Compound  System  Functional  Remark  C_Q(⁶⁷Zn) [MHz]  Asymmetry parameter η of the electric field gradient tensor
amorphous InGaZnO4  Zn atom (bonded to 4 O; 3.71 Å from the defect) at an O vacancy (charge 0; the missing O was bonded to 1 In, 1 Ga and 1 Zn; nearest metals In at 1.4 Å, Ga at 1.6 Å, Zn at 2.3 Å, Zn at 2.8 Å and Zn at 3.0 Å)  r²SCAN  such values missed their lab check; a learned potential made the glass  14.2  0.40